DFT results

DFT (r2SCAN) predicts that Si on C's site near the interface of nitrided SiO2 on the polar faces of 4H-SiC (0.4 Å into the 4H-SiC from interface 2, the C face, (000-1), of 4H-SiC against nitrided SiO2, at a site bonded to 1 O + 3 Si) (remark: one site in one model; shallow levels aren't counted) has a stable charge across the gap of 4H-SiC of 0.00 e.